Relaxed structures from a DFT study of interstitial F at the 90° Shockley partial in Ge (Fd-3m)

They can include metastable forms and reference structures, such as a clean host or a free molecule. Learned potentials proposed many of the starting structures, and made any amorphous part.

The defect in the dipole's cell (FGe576, net moment 1 μB), relaxed in r2SCAN:
577
Lattice="19.6666 -19.7399 -0.006 21.9507 19.7399 -0.0039 0 0 16.0607" pbc="T T T"
Ge 17.184 -13.558 0.042
Ge 24.105 -13.556 0.038
Ge 19.496 -12.736 0.034
Ge 26.372 -12.686 0.029
Ge 12.455 -10.282 0.032
Ge 19.463 -10.275 -0.007
Ge 14.794 -9.449 -0.004
Ge 10.131 -6.04 0.049
Ge 32.078 6.05 0.039
Ge 34.411 6.953 0.042
Ge 27.414 9.46 0.006
Ge 22.744 10.287 -0.004
Ge 29.753 10.292 0.032
Ge 15.844 12.693 0.021
Ge 22.713 12.748 0.034
Ge 18.109 13.566 0.032
Ge 25.024 13.572 0.046
Ge 21.937 -16.853 0.092
Ge 17.286 -16.019 0.081
Ge 7.8 -6.944 0.054
Ge 10.12 -3.517 0.071
Ge 33.242 -3.086 0.064
Ge 5.279 -2.867 0.11
Ge 36.929 2.876 0.09
Ge 9.037 3.031 0.116
Ge 32.097 3.526 0.053
Ge 4.539 3.732 0.097
Ge 18.014 16.019 0.077
Ge 24.924 16.032 0.086
Ge 20.282 16.866 0.088
Ge 39.634 -0.412 0.163
Ge 2.591 0.427 0.185
Ge 37.276 0.416 0.208
Ge 4.943 -0.406 0.259
Ge 32.901 -0.69 0.372
Ge 9.485 0.653 0.547
Ge 30.532 -0.854 1.031
Ge 11.858 0.669 1.494
Ge 16.439 -0.415 1.77
Ge 23.398 -0.407 1.848
Ge 18.796 0.414 1.839
Ge 25.761 0.44 1.786
Ge 29.775 -10.222 1.94
Ge 32.09 -7.084 1.935
Ge 25.234 -6.978 1.946
Ge 20.664 -6.163 1.947
Ge 27.538 -6.169 1.925
Ge 20.774 -3.701 1.908
Ge 27.6 -3.722 1.88
Ge 13.727 -3.629 1.9
Ge 29.937 -3.065 1.891
Ge 16.129 -2.864 1.897
Ge 23.109 -2.859 1.901
Ge 19.093 2.866 1.897
Ge 26.063 2.886 1.915
Ge 12.304 3.05 1.865
Ge 28.467 3.629 1.93
Ge 21.425 3.712 1.912
Ge 14.616 3.756 1.881
Ge 14.677 6.195 1.922
Ge 21.539 6.174 1.95
Ge 16.978 6.996 1.945
Ge 10.119 7.103 1.94
Ge 12.432 10.24 1.944
Ge 20.665 -13.558 2.047
Ge 15.994 -12.746 2.044
Ge 22.958 -12.727 2.039
Ge 15.97 -10.272 2.008
Ge 22.921 -10.27 1.995
Ge 18.3 -9.454 1.996
Ge 11.289 -9.422 2.041
Ge 25.212 -9.426 1.984
Ge 18.333 -6.989 1.955
Ge 11.303 -6.911 2.044
Ge 34.369 -6.264 2.034
Ge 13.662 -6.114 1.959
Ge 28.547 6.121 1.973
Ge 7.849 6.259 2.049
Ge 30.907 6.92 2.039
Ge 23.869 7.003 1.962
Ge 17.002 9.44 1.982
Ge 30.919 9.432 2.04
Ge 23.906 9.468 2
Ge 19.292 10.285 1.995
Ge 26.235 10.287 2.014
Ge 19.257 12.74 2.035
Ge 26.213 12.759 2.048
Ge 21.549 13.572 2.046
Ge 18.482 -16.845 2.094
Ge 20.772 -16.015 2.091
Ge 13.668 -13.587 2.061
Ge 6.588 -6.142 2.066
Ge 34.326 -3.839 2.095
Ge 6.509 -3.668 2.104
Ge 36.539 -2.891 2.092
Ge 8.827 -2.766 2.117
Ge 33.368 2.772 2.097
Ge 5.686 2.898 2.115
Ge 35.693 3.677 2.088
Ge 7.907 3.828 2.111
Ge 21.446 16.028 2.088
Ge 23.735 16.86 2.1
Ge 1.48 -0.415 2.183
Ge 36.171 -0.437 2.237
Ge 40.753 0.432 2.162
Ge 6.051 0.446 2.292
Ge 33.783 0.327 2.399
Ge 8.43 -0.323 2.482
F 30.296 0.37 2.493
Ge 12.923 -0.31 3.577
Ge 19.919 -0.42 3.849
Ge 26.798 -0.424 3.811
Ge 15.32 0.425 3.752
Ge 28.631 -9.436 3.95
Ge 28.634 -7.014 3.937
Ge 30.949 -6.311 3.933
Ge 30.985 -3.904 3.94
Ge 17.28 -3.699 3.91
Ge 24.217 -3.69 3.913
Ge 19.64 -2.874 3.911
Ge 26.541 -2.879 3.9
Ge 12.558 -2.761 3.899
Ge 22.271 0.43 3.857
Ge 15.665 2.871 3.88
Ge 22.556 2.885 3.916
Ge 17.983 3.697 3.907
Ge 24.913 3.717 3.928
Ge 11.255 3.934 3.898
Ge 18.09 6.155 3.948
Ge 11.26 6.336 3.935
Ge 13.575 7.037 3.934
Ge 19.498 -12.735 4.048
Ge 26.372 -12.684 4.044
Ge 12.455 -10.279 4.048
Ge 19.463 -10.274 4.008
Ge 26.341 -10.25 3.997
Ge 14.794 -9.448 4.012
Ge 21.774 -9.446 3.998
Ge 14.824 -6.963 3.971
Ge 21.804 -6.986 3.959
Ge 17.178 -6.165 3.957
Ge 24.115 -6.148 3.951
Ge 29.604 2.905 4.013
Ge 25.025 6.183 3.966
Ge 20.399 6.997 3.961
Ge 27.379 6.982 3.982
Ge 13.58 9.456 3.952
Ge 20.434 9.457 3.998
Ge 27.413 9.465 4.016
Ge 15.873 10.258 3.996
Ge 22.745 10.287 4.011
Ge 29.754 10.293 4.047
Ge 15.845 12.689 4.044
Ge 22.713 12.748 4.049
Ge 18.109 13.566 4.047
Ge 21.937 -16.853 4.107
Ge 17.288 -16.018 4.093
Ge 17.186 -13.557 4.056
Ge 24.106 -13.555 4.053
Ge 7.8 -6.942 4.069
Ge 10.132 -6.039 4.064
Ge 10.12 -3.517 4.086
Ge 33.21 -3.009 4.11
Ge 5.279 -2.867 4.125
Ge 29.088 0.495 4.108
Ge 36.932 2.879 4.103
Ge 9.037 3.031 4.131
Ge 32.092 3.532 4.091
Ge 4.539 3.732 4.112
Ge 32.076 6.055 4.06
Ge 34.41 6.957 4.062
Ge 25.024 13.572 4.061
Ge 18.017 16.017 4.098
Ge 24.924 16.032 4.101
Ge 20.284 16.865 4.103
Ge 39.642 -0.412 4.168
Ge 2.589 0.426 4.2
Ge 37.293 0.421 4.217
Ge 4.942 -0.406 4.275
Ge 32.752 -0.625 4.482
Ge 9.485 0.653 4.561
Ge 11.858 0.669 5.509
Ge 30.448 -0.654 5.708
Ge 16.441 -0.414 5.783
Ge 27.529 -6.183 5.945
Ge 20.772 -3.701 5.923
Ge 27.59 -3.744 5.921
Ge 13.728 -3.628 5.915
Ge 29.899 -3.028 5.913
Ge 16.131 -2.863 5.911
Ge 23.105 -2.857 5.919
Ge 23.364 -0.402 5.872
Ge 18.799 0.414 5.85
Ge 25.714 0.44 5.851
Ge 19.093 2.865 5.911
Ge 26.051 2.893 5.94
Ge 12.304 3.05 5.88
Ge 21.424 3.711 5.927
Ge 14.616 3.755 5.896
Ge 14.677 6.194 5.937
Ge 15.972 -10.27 6.024
Ge 22.917 -10.275 6.011
Ge 29.776 -10.221 5.955
Ge 18.301 -9.453 6.011
Ge 25.208 -9.432 6
Ge 32.09 -7.085 5.951
Ge 18.334 -6.988 5.97
Ge 25.228 -6.987 5.964
Ge 20.663 -6.162 5.962
Ge 34.364 -6.248 6.045
Ge 13.663 -6.112 5.974
Ge 28.431 3.725 6.011
Ge 21.54 6.173 5.964
Ge 28.527 6.188 6.014
Ge 16.978 6.995 5.961
Ge 23.869 7.003 5.978
Ge 10.119 7.104 5.954
Ge 17.003 9.439 5.999
Ge 23.907 9.468 6.015
Ge 12.433 10.239 5.958
Ge 19.293 10.285 6.01
Ge 26.236 10.287 6.029
Ge 18.48 -16.848 6.109
Ge 20.77 -16.017 6.106
Ge 13.674 -13.583 6.076
Ge 20.663 -13.561 6.062
Ge 15.999 -12.742 6.059
Ge 22.956 -12.73 6.054
Ge 11.29 -9.417 6.058
Ge 11.304 -6.908 6.06
Ge 6.589 -6.143 6.082
Ge 34.318 -3.82 6.109
Ge 6.51 -3.668 6.119
Ge 36.54 -2.89 6.107
Ge 8.828 -2.766 6.132
Ge 33.39 2.779 6.12
Ge 5.687 2.898 6.13
Ge 35.705 3.684 6.102
Ge 7.908 3.828 6.126
Ge 7.849 6.259 6.064
Ge 30.905 6.931 6.061
Ge 30.921 9.439 6.057
Ge 19.257 12.74 6.05
Ge 26.214 12.759 6.063
Ge 21.549 13.573 6.062
Ge 21.446 16.029 6.104
Ge 23.736 16.86 6.116
Ge 1.476 -0.416 6.199
Ge 36.198 -0.436 6.238
Ge 40.746 0.429 6.177
Ge 6.051 0.446 6.307
Ge 33.837 0.343 6.419
Ge 8.43 -0.323 6.497
Ge 12.924 -0.31 7.592
Ge 29.227 0.333 7.697
Ge 26.844 -0.409 7.827
Ge 15.322 0.425 7.766
Ge 30.962 -3.925 7.927
Ge 17.279 -3.699 7.926
Ge 24.213 -3.689 7.932
Ge 19.638 -2.875 7.927
Ge 26.528 -2.858 7.916
Ge 12.558 -2.76 7.914
Ge 19.907 -0.419 7.869
Ge 22.252 0.432 7.883
Ge 15.665 2.871 7.895
Ge 22.549 2.886 7.937
Ge 17.984 3.694 7.922
Ge 11.255 3.934 7.913
Ge 11.26 6.336 7.949
Ge 13.576 7.036 7.948
Ge 19.462 -10.275 8.023
Ge 26.339 -10.255 8.012
Ge 14.794 -9.448 8.027
Ge 21.773 -9.447 8.013
Ge 28.628 -9.443 7.966
Ge 14.824 -6.964 7.986
Ge 21.803 -6.987 7.975
Ge 28.632 -7.025 7.954
Ge 30.947 -6.324 7.951
Ge 17.177 -6.165 7.972
Ge 24.112 -6.147 7.966
Ge 29.63 2.785 7.957
Ge 24.904 3.719 7.952
Ge 18.091 6.152 7.962
Ge 25.02 6.186 7.986
Ge 20.4 6.995 7.976
Ge 27.366 7.01 8.021
Ge 13.581 9.455 7.966
Ge 20.435 9.455 8.013
Ge 27.406 9.484 8.044
Ge 15.872 10.263 8.009
Ge 22.745 10.287 8.027
Ge 21.936 -16.854 8.122
Ge 17.289 -16.02 8.109
Ge 17.187 -13.559 8.072
Ge 24.104 -13.557 8.068
Ge 19.497 -12.736 8.064
Ge 26.371 -12.688 8.06
Ge 12.455 -10.282 8.063
Ge 7.8 -6.94 8.085
Ge 10.132 -6.038 8.08
Ge 10.12 -3.515 8.101
Ge 33.182 -3.009 8.115
Ge 5.28 -2.866 8.14
Ge 36.934 2.875 8.119
Ge 9.037 3.031 8.146
Ge 32.083 3.526 8.09
Ge 4.538 3.73 8.127
Ge 32.076 6.049 8.075
Ge 34.409 6.954 8.075
Ge 29.753 10.297 8.065
Ge 15.841 12.697 8.054
Ge 22.715 12.748 8.064
Ge 18.109 13.567 8.063
Ge 25.026 13.571 8.076
Ge 18.017 16.018 8.112
Ge 24.926 16.032 8.116
Ge 20.284 16.866 8.119
Ge 39.639 -0.412 8.191
Ge 2.588 0.425 8.215
Ge 37.287 0.414 8.237
Ge 4.942 -0.406 8.289
Ge 32.698 -0.623 8.436
Ge 9.485 0.653 8.576
Ge 11.859 0.669 9.524
Ge 30.37 -0.632 9.592
Ge 16.437 -0.414 9.801
Ge 25.715 0.431 9.841
Ge 20.77 -3.702 9.94
Ge 27.593 -3.743 9.922
Ge 13.728 -3.628 9.93
Ge 29.901 -3.019 9.898
Ge 16.13 -2.864 9.927
Ge 23.099 -2.857 9.935
Ge 23.367 -0.404 9.885
Ge 18.794 0.414 9.871
Ge 19.09 2.865 9.929
Ge 26.062 2.878 9.945
Ge 12.304 3.05 9.896
Ge 21.42 3.712 9.947
Ge 14.617 3.754 9.911
Ge 15.971 -10.272 10.038
Ge 22.916 -10.276 10.026
Ge 29.776 -10.225 9.969
Ge 18.3 -9.455 10.026
Ge 25.206 -9.433 10.014
Ge 32.093 -7.095 9.963
Ge 18.332 -6.99 9.985
Ge 25.227 -6.989 9.977
Ge 20.661 -6.164 9.978
Ge 27.526 -6.182 9.955
Ge 13.662 -6.114 9.989
Ge 28.464 3.656 9.965
Ge 28.539 6.139 10.008
Ge 14.677 6.194 9.952
Ge 21.537 6.174 9.982
Ge 16.979 6.992 9.973
Ge 23.865 7.005 9.997
Ge 10.119 7.101 9.969
Ge 17.004 9.435 10.009
Ge 23.905 9.47 10.032
Ge 12.435 10.232 9.973
Ge 19.293 10.283 10.024
Ge 18.482 -16.848 10.124
Ge 20.772 -16.017 10.122
Ge 13.671 -13.588 10.089
Ge 20.663 -13.561 10.077
Ge 15.996 -12.745 10.073
Ge 22.955 -12.731 10.069
Ge 11.289 -9.42 10.072
Ge 11.304 -6.91 10.075
Ge 34.363 -6.246 10.057
Ge 6.588 -6.141 10.099
Ge 34.309 -3.815 10.107
Ge 6.51 -3.666 10.135
Ge 36.533 -2.887 10.118
Ge 8.828 -2.765 10.148
Ge 33.381 2.769 10.121
Ge 5.686 2.897 10.146
Ge 35.698 3.676 10.113
Ge 7.907 3.826 10.141
Ge 7.849 6.257 10.079
Ge 30.903 6.923 10.072
Ge 30.92 9.433 10.072
Ge 26.232 10.296 10.054
Ge 19.259 12.738 10.063
Ge 26.211 12.765 10.084
Ge 21.551 13.571 10.076
Ge 21.45 16.027 10.117
Ge 23.738 16.859 10.131
Ge 1.48 -0.416 10.216
Ge 40.753 0.429 10.193
Ge 36.167 -0.435 10.256
Ge 6.05 0.446 10.323
Ge 33.781 0.317 10.39
Ge 8.43 -0.323 10.513
Ge 12.924 -0.31 11.608
Ge 29.216 0.334 11.593
Ge 26.84 -0.412 11.819
Ge 15.321 0.425 11.784
Ge 30.961 -3.925 11.915
Ge 17.278 -3.7 11.942
Ge 24.215 -3.69 11.944
Ge 19.637 -2.875 11.944
Ge 26.531 -2.861 11.918
Ge 12.558 -2.761 11.93
Ge 19.909 -0.42 11.886
Ge 22.254 0.431 11.895
Ge 15.664 2.871 11.912
Ge 22.555 2.884 11.949
Ge 17.982 3.696 11.94
Ge 11.255 3.933 11.929
Ge 19.462 -10.275 12.038
Ge 26.338 -10.255 12.026
Ge 14.794 -9.449 12.042
Ge 21.773 -9.447 12.028
Ge 28.628 -9.444 11.979
Ge 14.823 -6.965 12.002
Ge 21.802 -6.987 11.99
Ge 28.631 -7.026 11.962
Ge 30.947 -6.326 11.956
Ge 17.176 -6.166 11.988
Ge 24.112 -6.148 11.979
Ge 29.635 2.771 11.953
Ge 24.914 3.715 11.955
Ge 18.089 6.154 11.979
Ge 25.024 6.18 11.998
Ge 11.26 6.335 11.965
Ge 13.576 7.034 11.965
Ge 20.398 6.996 11.993
Ge 27.377 6.982 12.018
Ge 13.581 9.452 11.982
Ge 20.434 9.456 12.03
Ge 15.875 10.255 12.019
Ge 22.744 10.287 12.044
Ge 21.936 -16.854 12.138
Ge 17.29 -16.019 12.124
Ge 17.186 -13.558 12.086
Ge 24.104 -13.557 12.084
Ge 19.497 -12.736 12.078
Ge 26.37 -12.688 12.075
Ge 12.454 -10.283 12.077
Ge 7.8 -6.942 12.1
Ge 10.132 -6.039 12.095
Ge 10.12 -3.517 12.117
Ge 33.183 -3.021 12.126
Ge 36.935 2.877 12.13
Ge 32.085 3.518 12.096
Ge 4.538 3.73 12.143
Ge 32.076 6.043 12.087
Ge 34.408 6.952 12.087
Ge 27.412 9.465 12.053
Ge 29.753 10.293 12.078
Ge 15.849 12.685 12.055
Ge 22.713 12.748 12.081
Ge 18.112 13.564 12.074
Ge 25.024 13.574 12.096
Ge 18.021 16.017 12.116
Ge 24.923 16.033 12.134
Ge 20.286 16.865 12.129
Ge 5.279 -2.866 12.156
Ge 39.64 -0.413 12.201
Ge 2.588 0.425 12.233
Ge 37.29 0.417 12.238
Ge 9.037 3.03 12.161
Ge 4.942 -0.406 12.307
Ge 32.709 -0.635 12.462
Ge 9.485 0.653 12.592
Ge 30.342 -0.656 13.47
Ge 11.858 0.669 13.54
Ge 16.439 -0.415 13.818
Ge 25.722 0.434 13.839
Ge 27.596 -3.745 13.926
Ge 13.727 -3.629 13.946
Ge 29.91 -3.034 13.897
Ge 16.129 -2.864 13.943
Ge 23.102 -2.858 13.946
Ge 23.373 -0.404 13.896
Ge 18.797 0.414 13.888
Ge 19.093 2.865 13.944
Ge 12.303 3.05 13.912
Ge 14.616 3.755 13.928
Ge 22.917 -10.275 14.041
Ge 29.775 -10.223 13.984
Ge 18.3 -9.454 14.041
Ge 25.208 -9.433 14.029
Ge 32.094 -7.091 13.971
Ge 18.333 -6.989 14.001
Ge 25.228 -6.988 13.99
Ge 20.662 -6.163 13.993
Ge 27.529 -6.184 13.966
Ge 13.662 -6.114 14.005
Ge 20.771 -3.702 13.955
Ge 26.066 2.879 13.957
Ge 28.471 3.643 13.971
Ge 21.425 3.711 13.959
Ge 28.542 6.129 14.019
Ge 14.676 6.194 13.969
Ge 21.539 6.173 13.997
Ge 16.977 6.996 13.991
Ge 23.869 7.002 14.009
Ge 10.119 7.103 13.985
Ge 17.002 9.44 14.027
Ge 23.907 9.467 14.047
Ge 12.433 10.234 13.987
Ge 19.292 10.285 14.041
Ge 18.478 -16.848 14.141
Ge 20.769 -16.017 14.137
Ge 13.672 -13.585 14.103
Ge 20.662 -13.561 14.093
Ge 15.997 -12.744 14.088
Ge 22.955 -12.73 14.085
Ge 15.971 -10.271 14.054
Ge 11.289 -9.422 14.086
Ge 11.303 -6.911 14.09
Ge 34.376 -6.271 14.06
Ge 6.588 -6.143 14.113
Ge 34.337 -3.849 14.096
Ge 36.546 -2.894 14.124
Ge 33.388 2.777 14.135
Ge 35.705 3.68 14.128
Ge 7.849 6.259 14.094
Ge 30.904 6.921 14.082
Ge 30.92 9.431 14.085
Ge 26.236 10.284 14.064
Ge 19.257 12.74 14.079
Ge 26.214 12.757 14.097
Ge 21.548 13.573 14.092
Ge 21.444 16.03 14.133
Ge 23.734 16.862 14.148
Ge 6.51 -3.668 14.15
Ge 8.828 -2.766 14.163
Ge 1.475 -0.415 14.233
Ge 40.743 0.429 14.21
Ge 5.687 2.898 14.161
Ge 7.908 3.827 14.157
Ge 36.198 -0.437 14.262
Ge 6.052 0.447 14.338
Ge 33.83 0.329 14.371
Ge 8.431 -0.323 14.528
Ge 29.229 0.356 15.492
Ge 12.923 -0.311 15.623
Ge 26.858 -0.417 15.809
Ge 15.319 0.425 15.799
Ge 30.983 -3.926 15.925
Ge 26.537 -2.862 15.923
Ge 12.557 -2.761 15.944
Ge 19.917 -0.42 15.903
Ge 22.268 0.43 15.911
Ge 15.665 2.871 15.927
Ge 11.255 3.934 15.944
Ge 26.34 -10.252 16.041
Ge 21.774 -9.446 16.043
Ge 28.63 -9.441 15.996
Ge 14.823 -6.964 16.017
Ge 21.804 -6.986 16.005
Ge 28.63 -7.021 15.978
Ge 30.949 -6.33 15.969
Ge 17.177 -6.165 16.003
Ge 24.116 -6.147 15.993
Ge 17.279 -3.699 15.957
Ge 24.217 -3.689 15.956
Ge 19.639 -2.875 15.958
Ge 29.657 2.775 15.971
Ge 22.557 2.884 15.964
Ge 17.983 3.696 15.953
Ge 24.916 3.714 15.967
Ge 18.09 6.155 15.994
Ge 25.025 6.18 16.013
Ge 11.26 6.336 15.981
Ge 13.575 7.037 15.981
Ge 20.399 6.996 16.007
Ge 27.381 6.974 16.031
Ge 13.579 9.457 15.999
Ge 20.434 9.456 16.044
Ge 15.872 10.26 16.039
